Calculated properties

At the DFT (r2SCAN) level, Rh dopant on the Si lattice site at the positive (interstitial) Frank partial in silicon (Si) in Fd-3m (Burgers vector 1/3⟨111⟩, line along ⟨110⟩, fault plane (111), core structure: 5/7 ring, with every atom fourfold, one defect per 15.4 Å of line) shows a dNN(Rh) at the dislocation core, q = 0 of 2.26 Å, a Löwdin charge on Rh at the dislocation core in charge state 0 of 0.20 e, a m_Hirshfeld(Rh) at the dislocation core, q = 0 of 0.17 μB, a core-centre distance of the minimum-energy site, charge 0 of 0.9 Å and a ΔV/V (Voronoi) of its most favorable site in the clean core (q = 0) of -3.9 %. At the transition-state theory on ωB97M(2)//PBE0-D3(BJ) level, the gas-phase reaction TiBr4 + HF → TiFBr3 + HBr (remark: not checked against measurements; the barrier from the reactants' complex may be much higher) shows a log10 of the effective first-order rate constant in s⁻¹ for 100 Pa of coreactant at 200 °C of -1.5, a log10 of the effective first-order rate constant in s⁻¹ for 100 Pa of coreactant at 300 °C of -0.6 and a log10 of the effective first-order rate constant in s⁻¹ for 100 Pa of coreactant at 400 °C of 0.1.